{"formula": "gas-phase abstraction Co(EtCp)2 + OH → Co(cyclo[C(CHCH3)CHCHCHCH])(EtCp) + H2O", "xc": "r²SCAN-D4//ωB97X-D3(BJ)", "remark": "the same calculation in ωB97M-V missed its lab check on activation energies", "activation enthalpy at 298 K (from separated reactants, triplet path) [kJ/mol]": -68.8}
{"formula": "bare (111)-oriented rhodium surface", "case": "surface Rh atom (bonded to H and 9 Rh, and to Si of the adsorbate; 0.1 Å above the adsorbate-free surface's top heavy atom) beside reacted SiH2 (split into SiH (on Rh) and H (on Rh)), adsorbate coverage of 1.01 per nm²", "xc": "r²SCAN+rVV10", "remark": "other products may be lower", "bond length Rh-H [Å]": 1.79, "shortest bond length Rh-Rh [Å]": 2.68, "longest bond length Rh-Rh [Å]": 2.78, "bond length Rh-Si (to the adsorbate) [Å]": 2.29}
{"formula": "Si(100)-(2×1), with one H on each dimer atom, then modified (added HF: 1.7 per nm²)", "case": "recoil ejection of H from the surface, kick along the outward normal to the H atom, which has 1 H-Si bond to the surface and is outermost, 1.18 nm² cell at 0 K, one trajectory after a recoil of 3.699 eV", "xc": "r²SCAN molecular dynamics", "greatest force pulling the H back [eV/Å]": 2.96, "rise of the H at the greatest force [Å]": 0.53, "angle of its flight from the normal (as the H comes clear) [degrees]": 25, "kinetic energy of its lateral motion (as the H comes clear) [eV]": 0.04, "kinetic energy of the slab (as the H comes clear) [eV]": 0.03, "largest displacement in the slab (as the H comes clear) [Å]": 0.07}
{"formula": "rutile tin dioxide", "case": "Li_Sn defect, defect charge of -3", "xc": "r²SCAN + T-matrix", "remark": "not checked against measurements; the defect's scattering is probably a little low; a charged defect's resonance can depend on the cell's size", "lowest resonant phonon-scattering frequency (sharp or broad, from the scattering phase shifts) [THz]": 3.0}
{"formula": "Ru(10-10) with 1.1 Cl per nm² on its terrace", "case": "etch step *RuOCl + *Cl → RuOCl2(g) (the Ru is an adatom, and takes Cl from the terrace), 0.92 nm² cell", "xc": "transition-state theory on r²SCAN+rVV10", "remark": "not checked against measurements; r2SCAN+rVV10's magnetism here may be an artefact; the products lie above the transition state", "log10 of the rate constant of crossing the barrier in s⁻¹ (25 °C)": 5.0, "log10 of the rate constant of crossing the barrier in s⁻¹ (250 °C)": 8.3, "log10 of the rate constant of crossing the barrier in s⁻¹ (600 °C)": 10.0}
{"formula": "NH2 adsorbed on Ge(110)-(1×1)-H with monolayer H termination of the top Ge atoms", "case": "coverage 0.74 per nm², reacted: NH3 (with H from the surface, unbound)", "xc": "r²SCAN+rVV10", "remark": "not checked against measurements; other products may be lower", "reactive adsorption energy from the gas (negative if exothermic) [eV]": -1.82}
{"formula": "reaction in water of the HF2⁻ anion with the silicon nitride model compound Si(NH2)3-NH2 to break the Si–N bond", "case": "A-type (associative) path, +1 explicit H2O, 1 M etchant", "xc": "ωB97M-V/SMD//B3LYP-D4", "remark": "this method missed its lab check; the change with temperature is unreliable; with so few waters the barrier may be far off; ωB97M-V's Si-N barriers are far below those from measured etch rates", "Gibbs energy barrier at 80 °C (largest rise from the reactants or any minimum reached first) [kJ/mol]": 66.1, "log10 of the Eyring rate per bond in s⁻¹ (80 °C, 1 mol/L of etchant)": 3.1}
{"formula": "α-quartz SiO2(0001), geminal silanol density 9.7 nm⁻², loaded with 2.8 nm⁻² HCl", "case": "one impact of a neutral 25 eV Ar atom, normal incidence (θ = 0°), target point 0.1 Å from the highest Si atom, passing 1.83 Å from H 1.2 Å above the top and 1.46 Å from H 0.7 Å above the top, slab held at 0 K, at F_max on the projectile", "xc": "DFT (r2SCAN)", "remark": "not checked against measurements; one trajectory, not a mean", "potential energy (relative to the slab at rest and the projectile far away) [eV]": 9.04}
{"formula": "adsorbate-free monoclinic HfO2(-111)", "case": "one impact of a neutral 25 eV Xe atom, incident at 90° to the surface plane, undeflected path 0.80 Å from O and 1.59 Å from Hf, respectively 1.2 and 1.2 Å beneath the highest host atom, depth positive below that atom, target temperature 0 K", "xc": "r²SCAN molecular dynamics", "remark": "one trajectory, not a mean", "gain in potential energy (at 343.6 fs) [eV]": 6.47, "gain in potential energy (at 385.6 fs) [eV]": 7.95}
{"formula": "non-crystalline In–Ga–Zn oxide with [In]:[Ga]:[Zn] = 1:3:2", "case": "O atom (bonded to 1 In, 1 Ga and 1 Zn; to 1 In, 2 Ga and 1 Zn without the defect; 2.73 Å from the defect) at an O vacancy with one H 2.6 Å away (charge -1; as H on metal; the missing O was bonded to 1 Ga and 3 Zn; the metals nearest to the vacant site are Ga at 1.5 Å, Zn at 1.7 Å, Zn at 1.8 Å, Zn at 3.0 Å and Ga at 3.3 Å)", "xc": "DFT (r2SCAN)", "remark": "such values missed their lab check; a learned potential made the glass; metals trap two of the electrons, and in HSE06 such forms are almost never as stable as charge +1; the sign means little, as η is near 1", "quadrupole coupling C_Q of ¹⁷O [MHz]": 1.41, "field-gradient asymmetry η": 0.94}
{"formula": "a-GeSe2", "case": "reaction Se-Se + CH3OH → Se-OCH3 + H-Se of one molecule with one Se-Se bond, at one typical 2.35 Å bond, attacked Se bonded to 1 Se and 1 Ge, leaving Se bonded to 1 Se and 1 Ge at 97° to the bond", "xc": "transition-state theory on r²SCAN+rVV10", "remark": "not checked against measurements; a learned potential made the glass; no tunnelling or back reaction", "log10 of the prefactor in s⁻¹ (including the zero-point term, 25 °C)": 13.5, "log10 of the rate constant in s⁻¹ (once the molecule is beside the bond, 400 °C)": -6.7, "log10 of the prefactor in s⁻¹ (including the zero-point term, 400 °C)": 12.2, "log10 of the rate constant in s⁻¹ (once the molecule is beside the bond, 900 °C)": 1.0, "log10 of the prefactor in s⁻¹ (including the zero-point term, 900 °C)": 11.8}
{"formula": "wurtzite AlN", "sg": "P63mc", "case": "Hf on Al's site next to Mg on Al's site, charge -1, spin 1/2, about Cs symmetry, nucleus: N with 4 Al at 1.87 to 1.90 Å, 3.55 Å from the atom with the most spin", "xc": "hybrid DFT (HSE06)", "isotropic ¹⁴N hyperfine coupling a [MHz]": 25.6, "axial ¹⁴N hyperfine coupling b (A∥ = a + 2b) [MHz]": 1.55, "net spin on the atom (in its Voronoi cell) [electrons]": 0.046, "net s spin on the atom (in its PAW sphere) [electrons]": 0.008, "net p spin on the atom (in its PAW sphere) [electrons]": 0.019}
{"formula": "a-Zr2Al2O7", "case": "reaction Zr-O + H2 → Zr-H + H-O of one molecule with one Zr-O bond, for cleavage of one 2 Å bond chosen for its low final-state energy, with attack on Zr bound to 6 O and the leaving O bridging 3 Zr at 103° and 126° to the cleaved bond", "xc": "PBE0-D3(BJ) on r²SCAN+rVV10 geometries", "remark": "not checked against measurements; a learned potential made the glass; other bonds change too; the search is unsure in glasses with a metal", "energy of the molecule beside the bond before it reacts (relative to the free gas and the empty glass) [eV]": 0.53}
{"formula": "the reaction SiCl4* → SiCl3* + Cl* on Ni/Si-terminated NiSi(111) precovered with 1.3 iPr-amd per nm²", "case": "1.54 nm² cell, iPr-amd: N,N'-diisopropylacetamidinate", "xc": "RPBE//rev-vdW-DF2", "remark": "DFT didn't follow the whole path; the clean surface's cell may differ in width", "energy of the transition state less that on the clean surface, both relative to the gas [eV]": 0.66}
{"formula": "monoclinic zirconia", "case": "Nb_Zr-O_i associate, charge -2, spin 1/2, about C1 symmetry, nucleus: O with 1 Nb at 2.04 Å, 3 Zr at 2.14 to 2.85 Å and 1 O at 2.32 Å, 2.04 Å from the atom with the most spin", "xc": "DD-PBE0 on HSE06 geometries", "isotropic ¹⁷O hyperfine coupling a [MHz]": 0.82, "axial ¹⁷O hyperfine coupling b (A∥ = a + 2b) [MHz]": -4.12, "quadrupole coupling eQVzz/h of ¹⁷O [MHz]": -1.98, "net spin on the atom (in its Voronoi cell) [electrons]": 0.024}
{"formula": "diffusion of the pair of substitutional Cu and a vacancy on Ti sites along the Σ17 (410)[001] symmetric tilt grain boundary in rock-salt TiN", "xc": "DFT (r2SCAN)", "remark": "not checked against measurements", "segregation energy from the same defect in bulk TiN (negative if bound) [eV]": -1.52}